Calculated properties

rev-vdW-DF2 predicts that Ni(cyclo[CCHCHCHCH])(NO) on the Al-terminated NiAl(100) surface (remark: an adsorbate's ring lies on the surface, and has nearly left its metal; some starts fell apart, so it may be short-lived) has a shortest interfacial Ni–Al bond, adsorbate Ni to surface Al of 2.28 angstrom, a shortest interfacial C–Al bond, adsorbate C to surface Al of 2.20 angstrom, a shortest interfacial N–Al bond, adsorbate N to surface Al of 1.90 angstrom, a shortest interfacial O–Al bond, adsorbate O to surface Al of 1.83 angstrom, a d(Ni–C) in the adsorbate of 1.95 angstrom and a maximum C-C bond length within the adsorbate of 1.46 angstrom.